## orthorhombic Tc$_4$BaP$_2$ (Cmmm)
DFT-r2SCAN results
crystallographic density D$_x$: 7.50 g/cm3
energy above the lowest-energy combination of other phases: 52 meV/atom
E$_{coh}$ per atom: 5.45 eV atom⁻¹
electronic density of states at the Fermi level N(E$_F$): 0.75 per eV per atom

## monoclinic Bi$_2$Ba$_2$O$_2$Se$_3$ (C2/m)
DFT-r2SCAN results
crystallographic density D$_x$: 6.58 g/cm3
energy above the lowest-energy combination of other phases: -63 meV/atom
E$_{coh}$ per atom: 4.14 eV atom⁻¹

## hexagonal InPd (P6/mmm)
r2SCAN+rVV10 results
crystallographic density D$_x$: 9.17 g/cm3
energy above the lowest-energy combination of other phases: 45 meV/atom
E$_{coh}$ per atom: 4.09 eV atom⁻¹
electronic density of states at the Fermi level N(E$_F$): 0.38 per eV per atom

## triclinic ReNaN$_3$ (P1)
DFT-PBEsol results
crystallographic density D$_x$: 6.08 g/cm3

## monoclinic AlCsS$_2$ (C2/c)
DFT-r2SCAN results
crystallographic density D$_x$: 2.97 g/cm3
energy above the lowest-energy combination of other phases: -80 meV/atom
E$_{coh}$ per atom: 4.10 eV atom⁻¹

## AgSbP14 (Pnma)
DFT-r2SCAN results
crystallographic density D$_x$: 3.08 g/cm3
energy above the lowest-energy combination of other phases: -16 meV/atom
E$_{coh}$ per atom: 3.34 eV atom⁻¹

## orthorhombic Sn$_2$RbCsBr$_6$ (Amm2)
r2SCAN+rVV10 results
crystallographic density D$_x$: 4.15 g/cm3
energy above the lowest-energy combination of other phases: 24 meV/atom
E$_{coh}$ per atom: 3.07 eV atom⁻¹

## hexagonal PdLaSb (P6$_3$mc)
DFT-PBEsol results
crystallographic density D$_x$: 8.33 g/cm3
electronic density of states at the Fermi level N(E$_F$): 0.14 per eV per atom

## L12 YPd3 (Pm-3m)
DFT-PBE results
crystallographic density D$_x$: 9.63 g/cm3
energy above the lowest-energy combination of other phases: -163 meV/atom
E$_{coh}$ per atom: 4.69 eV atom⁻¹
electronic density of states at the Fermi level N(E$_F$): 0.44 per eV per atom

## tetragonal Ba$_4$O$_5$ (P4mm)
DFT-PBEsol results
crystallographic density D$_x$: 5.80 g/cm3

## orthorhombic PdSeS (P2$_1$2$_1$2$_1$)
r2SCAN+rVV10 results
crystallographic density D$_x$: 5.86 g/cm3
energy above the lowest-energy combination of other phases: 14 meV/atom
E$_{coh}$ per atom: 3.73 eV atom⁻¹

## tetragonal Li$_{11}$O$_8$P (P$\bar{4}$2m)
DFT-r2SCAN results
crystallographic density D$_x$: 2.24 g/cm3
energy above the lowest-energy combination of other phases: 164 meV/atom
E$_{coh}$ per atom: 4.23 eV atom⁻¹

## monoclinic PbNa$_2$O$_3$ (C2/m)
DFT-r2SCAN results
crystallographic density D$_x$: 6.41 g/cm3
energy above the lowest-energy combination of other phases: -109 meV/atom
E$_{coh}$ per atom: 3.74 eV atom⁻¹

## orthorhombic Na$_3$AsS$_4$ (Pmn2$_1$)
DFT-r2SCAN results
crystallographic density D$_x$: 2.09 g/cm3
energy above the lowest-energy combination of other phases: 52 meV/atom
E$_{coh}$ per atom: 3.11 eV atom⁻¹

## Li2TiWO6 (Pc)
DFT-r2SCAN results
crystallographic density D$_x$: 5.47 g/cm3
energy above the lowest-energy combination of other phases: 39 meV/atom
E$_{coh}$ per atom: 5.94 eV atom⁻¹

## CaInSe (P4/nmm)
r2SCAN+rVV10 results
crystallographic density D$_x$: 4.88 g/cm3
energy above the lowest-energy combination of other phases: 254 meV/atom
E$_{coh}$ per atom: 3.83 eV atom⁻¹
electronic density of states at the Fermi level N(E$_F$): 0.23 per eV per atom